Simulation summary

According to LAK on r2SCAN geometries, an O atom (bonded to 4 In; 3.19 Å from the defect) at an O vacancy (charge 0; the missing O was bonded to 3 In; nearest metals In at 1.7 Å, In at 1.8 Å, In at 2.1 Å, In at 3.5 Å and In at 3.8 Å) in a-In-Zn-O (cation ratio In:Zn = 5:1) (remark: such values missed their lab check; a learned potential made the glass; it may ionize in a larger cell) has a ¹⁷O C_Q of 1.72 MHz.
According to ωB97M-V//ωB97X-D3(BJ), gaseous NbCl5(C2H4) (name: pentachloro(ethylene)niobium) has a C(2p) character of the hole left by vertical ionisation of 55 %, a Cl(3p) character of the hole left by vertical ionisation of 41 % and a root-mean-square orbital radius r_rms of the electron removed by vertical ionization of 2.3 Å.
According to HSE06 ΔSCF, a Ga atom (bonded to 3 N at 1.97 to 2.07 Å and 1 Ga at 2.65 Å; 1.9 Å from the defect's centre; 4.5 Å into the GaN from the interface) (the higher in binding energy of 2 such) at an N vacancy (charge -1; 3.4 Å into the GaN from the interface) in a stack of GaN(1-100) with an overlayer of SiO2 (remark: atoms' shifts narrowly missed their lab check; one small model of the interface) has a Ga 2p binding energy shift with respect to the same atom without the defect of -0.96 eV.
According to HISS, a nearest-neighbor Sc_Ga–Li_Ga pair in alpha-gallium mononitride (total magnetic moment 1 μB for q = -1 and 0 μB for q = -2) (remark: such values missed their lab check) has a vertical photoluminescence energy for electron capture at charge -1 of 1.61 eV, a vertical absorption energy for exciting an electron from the defect at charge -2 to the conduction band of 3.31 eV, a vertical photoluminescence energy for hole capture at charge -2 of 0.74 eV and an E_abs for hole photoemission to the valence band from q = -1 (vertical) of 2.45 eV.
At the rev-vdW-DF2 level, SiHCl3 adsorbed on a Co/Si-terminated CoSi(100) slab already carrying 0.6 iPr-dad per nm² (1.56 nm² cell, iPr-dad: 1,4-diisopropyl-1,4-diazabutadiene) shows a Bader charge on the adsorbate (net) of -0.38 e, an adsorption-induced work function change of 0.44 eV and a highest harmonic wavenumber of the adsorbate of 1876 cm^-1.
According to DFT (PBEsol), Re_6 cluster on 1L-MoTe2 (lowest-energy isomer identified, without surface reaction) (remark: the same calculation in r2SCAN+rVV10 missed its lab check; an atom lies within the surface; includes the cost of raising sunken adatoms to the surface; rests on an intact structure that is metastable against reacting with the surface) has an energy per atom to break the cluster up completely into isolated adatoms on the surface of 0.37 eV and an E_detach (one atom to an isolated adatom) of 2.14 eV.
According to LAK with a full core hole on r2SCAN geometries, an O atom (of a hydroxyl; neighbours In at 2.19 Å (which has 5 O), In at 2.19 Å (6 O), In at 2.25 Å (5 O); H at 0.969 Å; 0.97 Å from the defect) at interstitial H (charge +1; as a hydroxyl; nearest metals In at 2.5 Å, In at 2.6 Å, In at 2.7 Å, Ga at 2.7 Å and Zn at 3.0 Å) in amorphous In-Ga-Zn-O (In:Ga:Zn = 5:1:6) (1 eV line broadening, absolute energy scale set by the measured peak of ZnO) (remark: not checked against measurements; a learned potential made the glass) has a peak absorption cross section at the oxygen K edge (1st peak out of 3) of 1.75 Mb, a peak absorption cross section at the oxygen K edge (2nd peak out of 3) of 0.87 Mb and an O K-edge absorption cross section at the 3rd of 3 peaks of 0.72 Mb.
At the DFT (r2SCAN) level, an O atom (bonded to 3 Ga; 2.70 Å from the defect) at an O vacancy (charge 0; the missing O was bonded to 3 Ga; nearest metals Ga at 1.6 Å, Ga at 1.8 Å, Ga at 2.1 Å, Ga at 3.1 Å and Ga at 3.3 Å) in amorphous Ga2O3 (remark: not checked against measurements; a learned potential made the glass; with the core hole its sign may differ) shows an initial-state O 1s core-level shift (CLS) from the mean O binding energy in the defect-free film of 0.41 eV and an O 1s binding energy shift in the initial-state approximation, relative to the same atom without the defect of 0.17 eV.
According to LAK on r2SCAN geometries, an In atom (bonded to 6 O; 3.62 Å from the defect) at interstitial H (charge -1; as H on metal; nearest metals In at 1.8 Å, Ga at 2.1 Å, In at 2.7 Å, In at 2.9 Å and In at 3.3 Å) in amorphous In-Ga oxide (In:Ga = 3:1) (remark: such values missed their lab check, which had only other elements; a learned potential made the glass; usually not the lowest form at this charge) has a ¹¹⁵In C_Q of -129 MHz.
According to hybrid DFT (HSE06), a Co_Hf center in zircon-type hafnium(IV) silicate (charge -1, spin 2, about C2v symmetry, nucleus: O with 1 Si at 1.63 Å, 1 Co at 2.07 Å and 1 Hf at 2.23 Å, 2.07 Å from the atom with the most spin, mean of 2 alike) has a principal component of A(¹⁷O) with the smallest absolute value of -16.9 MHz, a ¹⁷O A-tensor eigenvalue of intermediate magnitude of -18.8 MHz, a ¹⁷O A-tensor eigenvalue of largest magnitude of -27.8 MHz and a core contribution to the ¹⁷O Fermi contact term of 3.04 MHz.
According to DFT (r2SCAN), an O vacancy near the interface in Hf0.5Zr0.5O2/SiO2/Si(001) (1.0 Å into the amorphous SiO2 from interface 4, the lower (001) face of Si against SiO2, at a site bonded to 2 Si, Fermi level at the VBM of Si, against O2 molecules) (remark: one site in one model; not checked against measurements) has an E_form(q = +1) of 6.42 eV and an E_form(q = 0) of 5.05 eV.
At the HSE06+D3(BJ) level, an O vacancy near the interface of amorphous Al2O3 on monolayer WSe2 (5.8 Å into the amorphous Al2O3 from interface 1, at a site bonded to 4 Al) (remark: one site in one model; one charge is only metastable; an unsure charge correction; a lower structure may be missing; this method missed its lab check) shows an ε(+2/0) − E_VBM (monolayer WSe2) of 1.97 eV, a depth of the (+2/0) trap level below the conduction band edge of monolayer WSe2 of -0.22 eV, a +2/0 CTL referenced to the VBM of amorphous Al2O3 of 4.28 eV and a (+2/0) charge transition level below the CBM of amorphous Al2O3 of 1.16 eV.